Sc2Te3 (space group Fddd), (001) surface by the study of adsorption in HSE06+D4 (starting from r2SCAN's structures) => adsorption energy E_ads of CO calculated using HSE06 with the D4 dispersion correction -0.74 eV
(001) Sr₃GeI₂ surface (space group C2/m), slab: large by the study of adsorption in HSE06+D4 (starting from r2SCAN+rVV10's structures) => adsorption energy E_ads of CO calculated using HSE06 with the D4 dispersion correction -0.71 eV
(010) Cu₂BeSiSe₂S₂ surface (space group Pc) by the study of adsorption in HSE06+D4 (starting from r2SCAN's structures) => adsorption energy E_ads of CO calculated using HSE06 with the D4 dispersion correction -0.63 eV
(101) AgZn₂AlS₄ surface (space group I4̄2m), slab: large by the study of adsorption in HSE06+D4 (starting from r2SCAN's structures) => adsorption energy E_ads of CO calculated using HSE06 with the D4 dispersion correction -0.61 eV
(110) BiCuCl₄ surface (space group P4₁22), slab: large by the study of adsorption in HSE06+D4 (starting from r2SCAN's structures) => adsorption energy E_ads of CO calculated using HSE06 with the D4 dispersion correction -0.68 eV
(101̄) Ni₅OF₈ surface (space group C2/m) by the study of adsorption in HSE06+D4 (starting from r2SCAN's structures) => adsorption energy E_ads of CO calculated using HSE06 with the D4 dispersion correction -0.79 eV
RhSiTe (space group P21/c), (100) surface, slab: large by the study of adsorption in HSE06+D4 (starting from r2SCAN+rVV10's structures) => adsorption energy E_ads of CO calculated using HSE06 with the D4 dispersion correction -1.57 eV
(010) Be₂SnGeP₄ surface (space group P222₁), slab: large by the study of adsorption in HSE06+D4 (starting from r2SCAN+rVV10's structures) => adsorption energy E_ads of CO calculated using HSE06 with the D4 dispersion correction -0.73 eV
(100) La₂Se₃ surface (space group Pnma), slab: large by the study of adsorption in HSE06+D4 (starting from r2SCAN+rVV10's structures) => adsorption energy E_ads of CO calculated using HSE06 with the D4 dispersion correction -0.43 eV
(0001) Cu₂ReCl₆ surface (space group P3̄), slab: large by the study of adsorption in HSE06+D4 (starting from r2SCAN's structures) => adsorption energy E_ads of CO calculated using HSE06 with the D4 dispersion correction -0.56 eV
(010) BaAg₂SiO₄ surface (space group I222), slab: large by the study of adsorption in HSE06+D4 (starting from r2SCAN's structures) => adsorption energy E_ads of CO calculated using HSE06 with the D4 dispersion correction -0.73 eV
(110) AgAlHfSe₄ surface (space group P4₁22), slab: large by the study of adsorption in HSE06+D4 (starting from r2SCAN's structures) => adsorption energy E_ads of CO calculated using HSE06 with the D4 dispersion correction -0.88 eV